Computed values

Q: What does r²SCAN give for Ni18ZnGa11Al6 (P-62m)?
A: The theoretical Eg is 0.00 eV.

Q: What does r²SCAN+rVV10 give for Sr5Ir4As4Br2F4 (I4mm)?
A: The theoretical Eg is 0.00 eV.

Task: estimate the G0W0 with spin-orbit coupling result for Ba3SnTe5 (I4/mcm, no. 140).
Answer: theoretical Eg 0.89 eV

Q: What does HSE give for NaZnSnPS (R3m, no. 160)?
A: The theoretical Eg is 1.92 eV.